Simulation summary

According to HSE06, the (110) facet of RuSn (Pm3̄m, #221) (4.5 Å thick) (remark: doubtful: it includes the strain energy of another functional's geometry) has a surface energy σ of 1.4 J m-2.

At the EAM (force field) level, the (100) surface of ZrAu3 (Pmmn) (4.8 Å film) shows a surface energy σ of 1.0 J m-2.